[DFT (LDA)] MgSc2Pd3 (space group P4/mmm, No. 123): density of states within about 0.4 eV of the Fermi energy = 0.533 states/eV per atom
[hybrid DFT (HSE06)] B11 TiAg (space group P4/nmm, No. 129), vanadium at the Ti position, 1 out of 16: density of states within about 0.4 eV of the Fermi energy = 0.384 states/eV per atom
[hybrid DFT (HSE06)] PtAu4Ag (space group Cmmm), neutral Pt-on-Ag antisite, 36-atom cell: density of states within about 0.4 eV of the Fermi energy = 0.244 states/eV per atom
[DFT (r2SCAN)] SrPtGa (space group P-6m2, No. 187), neutral interstitial N (N_i), 24-atom simulation cell: density of states within about 0.4 eV of the Fermi energy = 0.481 states/eV per atom